First-principles data

We ran DD-PBE0 on HSE06 geometries on W substituting for Al in wurtzite AlN (charge 0, spin 3/2, about Cs symmetry, nucleus: Al with 4 N at 1.88 to 1.89 Å, 3.23 Å from the atom with the most spin) (remark: the ground state is unsure) and found that its quadrupole coupling eQVzz/h of ²⁷Al is 2.41 MHz and its net spin on the atom (in its Voronoi cell) is 0.018 electrons.